First-principles data

| Compound | Space group | Case | Theory | Remark | Result |
|---|---|---|---|---|---|
| lanthanum yttrium antimonide (La<sub>2</sub>YSb<sub>2</sub>) | P4/mbm | (100) facet, 12.5 Å thick layer | DFT-HSE06 | - | mean density of states in a window of roughly ±0.2 eV centred on E<sub>F</sub> 0.906 states/eV per atom |
| HfNb4N5 | I4/m | (100) surface, 3.5 Å film | DFT-HSE06 | - | E<sub>vac</sub> − E<sub>F</sub> 3.42 eV |
| lanthanum iridium gallium silicide (La<sub>2</sub>Ir<sub>4</sub>GaSi<sub>3</sub>) | C222 | Gd substitutional on La, substitution level 1/6 | DFT-r2SCAN | - | mean density of states in a window of roughly ±0.4 eV centred on E<sub>F</sub> 0.509 states/eV per atom; electron spin polarization in an energy window around E<sub>F</sub> -0.63 %; net spin magnetization integrated over the cell 7.273 μB; maximum local spin moment 7.129 μB |
| tantalum sulfide (Ta<sub>3</sub>S<sub>4</sub>) | P6<sub>3</sub>/m | (0001) facet, 6.6 Å thick layer | N12 | doubtful: it includes the strain energy of another functional's geometry | E<sub>surf</sub> 0.97 J/m2 |